Calculated properties

When a C substitutional on N in rhombohedral Ga3AlN3P in R3m (1-in-12 replacement) is calculated with r²SCAN+D4, the net spin moment of the cell is 1 μB and the largest spin moment on one atom is 0.375 μB. When neutral interstitial H in trigonal MoSTe in P3m1 (36-atom supercell) is calculated with r²SCAN+rVV10 (remark: doubtful: the moment doesn't fit the electron count, so bands are partly filled on this k-mesh), the net spin moment of the cell is 0.692 μB and the largest spin moment on one atom is 0.163 μB. We ran rVV10 on a Mo substitutional on Cu in orthorhombic CuSiO3 in Pmma (1-in-6 replacement) (remark: not the ground state) and found that its substitution energy is 0.29 eV. When a (110)-oriented cubic HfRhCoGa surface in F-43m (slab thickness = 8.6 Å) is calculated with r2SCAN meta-GGA (remark: doubtful: it includes the strain energy of another functional's geometry), the surface energy is 2.04 J/m2. We ran mBEEF on a (010)-oriented monoclinic Ba2HgO2Br2 surface in C2/m (slab thickness = 6.4 Å) and found that its electron affinity is 1.87 eV. When a (010)-oriented orthorhombic ordered Rb0.6Li0.4I surface in Immm (slab thickness = 12.2 Å) is calculated with HSE06 hybrid DFT, the mean distance to the nearest neighbour is 3.172 Å, the distance between the film's outermost nuclei is 10.41 Å and the shortest distance between two atoms is 2.751 Å. We ran MACE-MPA-0 (machine-learned potential) on a Pb substitutional on Sn in hexagonal Zr6IrSn2 in P-62m (1-in-6 replacement) and found that its substitution energy is 0.85 eV. We ran HSE06 hybrid DFT on neutral interstitial H in rhombohedral Sn2Te3 in R-3m (35-atom supercell) and found that its density of states within about 0.4 eV of the Fermi level is 0.425 states/eV per atom.